DFT-PBEsol predicts that PbZn4S5 (I-4m2) has an enthalpy of formation of -0.67 eV/atom.